Computed values

According to r2SCAN meta-GGA, a (101) slab of BeP₂ (P4₁2₁2) (outermost layer BeP, subsurface P) has a shift of the outer Be atoms toward the vacuum, relative to the slab midplane of -0.61 Å and a shift of the outer P atoms toward the vacuum, relative to the slab midplane of 0.06 Å.
According to r2SCAN+rVV10, a (100) slab of Cs₂WS₄ (Pnma) (outermost layer CsS, subsurface CsS₂, from the bulk band edges) has an electron affinity χ of 2.91 eV.
According to HSE06 hybrid DFT, a nearest-neighbor F_O–La_Hf pair in ferroelectric orthorhombic HfO₂ (remark: the host may rearrange around F_O–La_Hf(+2); the host may rearrange around La_Hf(+1)) has a binding energy of the complex ((F_O–La_Hf)[2+] from F_O[+] + La_Hf[+], positive if bound) of 0.10 eV.
At the r2SCAN with HSE06 band edges level, the point defect V_Cu in 2H-YCuO₂ (P6₃/mmc) (remark: further charges may be stable) shows a number of unpaired electrons (q = 0) of 1 and a number of unpaired electrons (q = -1) of 0.00.
According to r2SCAN+rVV10, a (131) slab of Ge₅Te₆ (C2/m) (outermost layer Ge₂Te₃ (out of Ge₅Te₆), subsurface Ge₅Te₆) has a work function φ of 4.82 eV.
At the HSE06 hybrid DFT level, a (100) slab of orthorhombic PbBr₂ (outermost layer Br, subsurface Pb and Br, from the bulk band edges) shows an electron affinity χ of 3.53 eV.
According to r2SCAN with HSE06 band edges, the point defect O_N in MgCN₂ (P6₃/mmc) (growth conditions giving the lowest defect formation energy) has an E_form at the VBM (q = +1) of 0.61 eV, an E_form at the VBM (q = 0) of 3.64 eV and an E_form at the VBM (q = -1) of 7.00 eV.
According to r2SCAN meta-GGA, a neutral Ga vacancy in zinc-blende GaAs (F-43m) (Ga-rich) has a formation energy before relaxation of 3.98 eV.